Q: What does a collision-limit estimate on PBE0-D3(BJ) give for the gas-phase reaction [ZnCl(NEt2)]2 → 2 ZnCl(NEt2) (remark: not checked against measurements)?
A: The log₁₀ of the upper-bound high-pressure-limit rate coefficient in s⁻¹ at 200 °C is 1.5, the log₁₀ of the upper-bound high-pressure-limit rate coefficient in s⁻¹ at 300 °C is 4.7 and the log₁₀ of the upper-bound high-pressure-limit rate coefficient in s⁻¹ at 400 °C is 6.9.

Task: estimate the r2SCAN with semicore states result for an O atom (bonded to 3 In and 1 Zn at 2.06 to 2.23 Å) in amorphous In-Ga-Zn-O (In:Ga:Zn = 5:1:6) (pristine, quenched model 1) (remark: such values missed their lab check; a learned potential made the glass).
Answer: ¹⁷O QCC (C_Q) 2.34 MHz

Task: estimate the LC-ωPBE-D3(BJ)/SMD//B3LYP-D4 result for the aqueous-phase reaction between HCl and W(O)2(OH)(OW(O)2(OH)) producing W(O)2Cl(OH) and W(O)2(OH)2 (in pure water, 1 M undissociated molecules, continuum solvation only) (remark: checked against only a few measurements).
Answer: G(products) − G(reactants) at 25 °C 3.3 kJ/mol

Task: estimate the harmonic transition-state theory on optB88-vdW//rev-vdW-DF2 result for the reaction WOCl2* → WOCl* + Cl* on W(110) (remark: the same calculation in rev-vdW-DF2 missed its lab check on barriers).
Answer: log10 of the forward rate constant in s⁻¹ at 200 °C 10.2, log10 of the forward rate constant in s⁻¹ at 300 °C 10.6, log10 of the forward rate constant in s⁻¹ at 400 °C 10.9 and log10 of the reverse reaction rate per site in s⁻¹ at unit coverages and 300 °C 3.6

Q: What does LAK on r2SCAN geometries give for an In atom (neighbours O at 2.12, 2.16, 2.17, 2.21, 2.24 and 2.26 Å; nearest metal Zn at 2.94 Å; 4.4 Å from the defect) at an O vacancy (charge +1; the missing O was bonded to 2 In, 1 Ga and 1 Zn; nearest metals Ga at 1.9 Å, In at 2.1 Å, Zn at 2.5 Å, In at 2.7 Å and Ga at 3.0 Å) in amorphous In-Ga-Zn oxide (In:Ga:Zn = 1:1:2) (remark: a learned potential made the glass; this form is never the stable one in HSE06)?
A: The atomic s spin population ρ_s in the PAW sphere is 0.002 electrons, the p component of the local spin magnetization in the PAW sphere is 0.000 electrons and the local d spin magnetization in the PAW sphere is 0.000 electrons.

Task: estimate the LDA result for anatase TiO2 with 2 Nd for Ti and 1 O vacancy in 16 formula units (lowest arrangement found, stress-free, space group P1, the ideal anatase cell's axes a ≤ b) (remark: the same calculation in PBEsol on the r2SCAN+rVV10 structure missed its lab check).
Answer: optical dielectric constant ε_opt (E ∥ a) 5.91, high-frequency dielectric constant along b 6.19 and high-frequency dielectric constant along c 5.56

Task: estimate the r2SCAN+rVV10 result for an SnS-type monolayer of GeS (at +1% biaxial strain, relaxed from a polar start) (remark: not checked against measurements).
Answer: valence-band maximum (VBM) at Γ vs. vacuum above the slab -5.358 eV and E_C − E_vac,top at 0.77 of the Γ→Y path -3.322 eV

Task: estimate the rev-vdW-DF2//r2SCAN+rVV10 result for CF2 adsorbed on bare anatase TiO2(101) (coverage 0.86 per nm², reacted: split into CF (on O and Ti) and F (on Ti), 1 C-F bond opened) (remark: not checked against measurements; other products may be lower).
Answer: E_ads for reactive adsorption from the gas phase (negative if exothermic) -2.19 eV

Q: What does r2SCAN-D4//ωB97X-D3(BJ) give for the gas-phase dissociative electron attachment e⁻ + SiH2(NsBu2) → SiH2⁻ + NsBu2 (remark: not checked against measurements)?
A: The 0 K thermochemical threshold energy is 1.59 eV.

Task: estimate the HSE06 result for the magnesium–vacancy complex (Mg_Zn–V_Zn) in OZn (charge 0, spin 1, about C1 symmetry, nucleus: Zn with 4 O at 1.94 to 2.01 Å, 2.01 Å from the atom with the most spin) (remark: the isotropic part lacks core polarization).
Answer: smallest-magnitude principal value of the ⁶⁷Zn hyperfine tensor -8.39 MHz, intermediate-magnitude principal value of the ⁶⁷Zn hyperfine tensor -8.87 MHz and ⁶⁷Zn principal hyperfine coupling constant (largest in magnitude) -11.4 MHz

Task: estimate the HSE06 result for LuSi (Cmcm, no. 63) (r2SCAN-relaxed structure, c < a < b).
Answer: ⟨v_F⟩ 6.73 ×10⁵ m/s

Q: What does transition-state theory on r2SCAN+rVV10 give for the reaction Ru(EtCp)2 → C14H17Ru* + H* (by C-H scission; Ru(EtCp)2 = bis(ethylcyclopentadienyl)ruthenium) on (0001) surface of ruthenium with all fcc hollow sites occupied by hydrogen atoms (at a gas pressure of 10 Pa, in a 1.01 nm² simulation cell) (remark: this method missed its lab check on sticking probabilities; another reaction may be faster)?
A: The activation energy of the reaction from the adsorbed state, from the local Arrhenius slope at 250 °C is 1.57 eV, the log10 of the pre-exponential factor for the reaction from the adsorbed state in s⁻¹ at 250 °C is 12.1, the log10 of the rate constant from the adsorbed state in s⁻¹ at 250 °C is -3.0, the log10 of the backward rate constant (s⁻¹) at 250 °C is 12.6 and the log10 γ (γ = reaction probability per collision) at 250 °C is -11.7.